Calculated properties

compound & symmetry & method & exfoliation energy [meV/Å²] \\
\hline
GaSe & C2/m, No. 12 & r2SCAN+D4 & 14.3 \\